Simulation summary

DFT (LDA) run on Hf2TeSO10 [Pmc21] (remark: doubtful: it includes the strain energy of another functional's geometry) finished: ΔH_mix relative to HfSO5 (Pnma) and HfTeO5 (Pnma) = 37.57 meV per atom
DFT-PBE run on monoclinic Hf4TeS3O20 [Pm] finished: ΔH_mix relative to HfSO5 (Pnma) and HfTeO5 (Pnma) = 14.77 meV per atom